Computed values

schiavinatoite (NbBO$_{4}$), (101) slab / the study of adsorption in HSE06+D4 (starting from r²SCAN's structures) / adsorption energy of OH by HSE06+D4: 2.217 eV
monoclinic Al$_{3}$Au$_{2}$Ca in C2/m, #12, (11$\bar{3}$) slab / the study of adsorption in HSE06+D4 (starting from r²SCAN's structures) / adsorption energy of OH by HSE06+D4: -1.74 eV / adsorption energy of Cl by HSE06+D4: -1.90 eV / adsorption energy of Cl less that of OH by HSE06+D4: -0.16 eV
monoclinic ZrCu$_{2}$Se$_{3}$ in C2/m, #12, (20$\bar{1}$) slab / the study of adsorption in HSE06+D4 (starting from r²SCAN's structures) (remark: at this coverage) / adsorption energy of OH by HSE06+D4: 0.26 eV / adsorption energy of SH by HSE06+D4: 0.45 eV / adsorption energy of OH less that of SH by HSE06+D4: -0.18 eV
geikielite (MgTiO3) in R-3, (01-12) surface / the study of adsorption in HSE06+D4 (starting from r²SCAN's structures) / adsorption energy of OH by HSE06+D4: 1.42 eV